DFT results

We ran r²SCAN on CaNiCu2Ga4 [R-3m] and found that its ε_2^inter(0.5 eV) is 35, its ε_2^inter(0.75 eV) is 26, its ε_2^inter(1 eV) is 31, its ε_2^inter(1.25 eV) is 24, its ε_2^inter(1.5 eV) is 15 and its ε_2^inter(2 eV) is 11.
When Au2AgSb [Pmc21] is calculated with r²SCAN, the ε_2^inter(3 eV) is 9.2 and the ε_2^inter(5 eV) is 5.3.
We ran r²SCAN on NiPd3Ga4 [R3] and found that its ε_2^inter(0.5 eV) is 45, its ε_2^inter(0.75 eV) is 45, its ε_2^inter(1 eV) is 25, its ε_2^inter(1.25 eV) is 23, its ε_2^inter(1.5 eV) is 24 and its ε_2^inter(2 eV) is 31.
We ran r²SCAN on Ni5Pd [Cmmm] and found that its ε_2^inter(0.5 eV) is 51, its ε_2^inter(0.75 eV) is 35, its ε_2^inter(1 eV) is 33, its ε_2^inter(1.25 eV) is 37, its ε_2^inter(1.5 eV) is 30 and its ε_2^inter(2 eV) is 21.